Simulation summary

Q: What does LAK on r²SCAN geometries give for an In atom (bonded to 6 O; 4.00 Å from the defect) at an O vacancy (charge 0; the missing O was bonded to 3 In and 1 Zn; nearest metals In at 1.7 Å, In at 2.1 Å, Zn at 2.3 Å, In at 2.4 Å and Zn at 3.3 Å) in amorphous multicomponent oxide with In, Ga and Zn cations in a mole ratio of 4:1:1 (remark: such values missed their lab check, which had only other elements; a learned potential made the glass; it may ionize in a larger cell)?
A: The quadrupole coupling C_Q of ¹¹⁵In is 205 MHz.

Q: What does DFT (r2SCAN) give for an O atom (bonded to 3 In and 1 Zn; to 2 In, 1 Ga and 1 Zn without the defect; 2.34 Å from the defect) at an O vacancy (charge +2; the missing O was bonded to 2 In and 1 Zn; nearest metals In at 2.0 Å, In at 2.1 Å, Zn at 2.8 Å, Zn at 3.5 Å and Ga at 3.6 Å) in amorphous InGaZnO4 (remark: such values missed their lab check; a learned potential made the glass; includes a lasting rearrangement of the glass; the sign means little, as η is near 1)?
A: The quadrupole coupling C_Q of ¹⁷O is -5.51 MHz and the field-gradient asymmetry η is 0.90.